Formula	System	Method	Remark	Decadic logarithm of the rate of uptake on H-terminated Ge normalised to that on SiO2 (400 °C)	Decadic logarithm of the rate of uptake on H-terminated Ge normalised to that on SiO2 (500 °C)	Decadic logarithm of the rate of uptake on H-terminated Ge normalised to that on SiO2 (600 °C)
H-passivated Ge(100)-2×1 surface (one H per dimer atom) relative to amorphous SiO2 with 4.1 OH groups per nm²	initial uptake of SiH4 with no inhibitor, precursor at 10 Pa	transition-state theory on HSE06-D3(BJ)//r2SCAN+rVV10 (no better than guessing on published processes)	r2SCAN+rVV10 missed its lab check on sticking probabilities; first steps on ideal surfaces, not a film's selectivity; one patch of a glass that a learned potential made; the slab has a lower form; this approach missed its lab check on selectivity	-1.8	-1.3	-1.0